crystal	symmetry	system	method	remark	isotropic component of the aluminum-27 hyperfine interaction [MHz]	²⁷Al dipolar hyperfine coupling b (A∥ = a_iso + 2b) [MHz]
α-Al₂O₃	-	Zr incorporated on the Al sublattice complexed with F incorporated on the O sublattice, charge -1, spin 1/2, about C1 symmetry, nucleus: Al with 5 O at 1.89 to 2.05 Å, 3.06 Å from the atom with the most spin	DD-PBE0 on HSE06 geometries	the isotropic part lacks core polarization	-39.5	2.77
wurtzite AlN	P63mc	Ca on Al's site next to Ti on Al's site, charge -1, spin 1/2, about Cs symmetry, nucleus: Al with 4 N at 1.84 to 1.90 Å, 3.16 Å from the atom with the most spin, mean of 2 alike	r2SCAN on HSE06 geometries	the isotropic part lacks core polarization	10.5	0.99